[PBEsol] ScHfRhZn (F-43m), V_Rh^0, 32-atom supercell: DOS near E_F (about ±0.4 eV) = 0.745 states/eV per atom
[r2SCAN] Mg3ZrIr4 (P4/mmm), V_Mg^0 (site 1 of 3), 32-atom supercell, elemental reference states: defect formation energy = 3.98 eV
[r2SCAN] Sn2GeTe4 (P-1), neutral Te vacancy (5-fold site), 35-atom cell: mean outward NN displacement Δr around the defect = 0.089 Å, maximum host-atom displacement = 0.247 Å
[WC] (100)-oriented La2FeAlO6 surface (I4/m), d_slab = 10.8 Å (remark: not the ground state; doubtful: it includes the strain energy of another functional's geometry): surface energy σ = 1.24 J/m2
[vdW-DF-C09] (100)-oriented Ni3In surface (I4/mmm), d_slab = 7.5 Å: DOS near E_F (about ±0.2 eV) = 1.422 states/eV per atom
[r2SCAN] Pd2GeO6, neutral O vacancy (next to 1 Ge and 2 Pd) in a sheet, 27-atom cell (remark: doubtful): valence band maximum below the vacuum level = 7.64 eV
[HSE06] YScCu (I4mm), Y_Sc^0, 27-atom supercell, elemental reference states (remark: doubtful: it includes the strain energy of another functional's geometry): defect formation energy = 0.14 eV
[LDA] Ti2AlC MAX phase (P6_3/mmc), Ir_Al, 25% Ir doping: DOS near E_F (about ±0.4 eV) = 0.491 states/eV per atom